First-principles data

* α-cristobalite SiO2(101) with a single-silanol density of 4.9 nm⁻², band of the antisymmetric Ti-Cl stretch of Cl bonded to Ti (mixed with the bend of OH bonded to Hf and Ti; skeletal bend at Ti bonded to three Cl and two O; the lower in wavenumber of 2 such; one mode per cell) at the reacting site after the step Hf-O-H* + TiCl4 → Hf-O-TiCl3* + HCl (earlier: HfCl4 binds at O-H and loses Cl as HCl, then H2O replaces the grafted group's Cl with OH, releasing HCl (three times)), A_cell = 1.6 nm²: rev-vdW-DF2 (remark: not checked against measurements; the product may have lower forms) per-cell infrared absorption intensity for light polarized normal to the surface 7.8 km/mol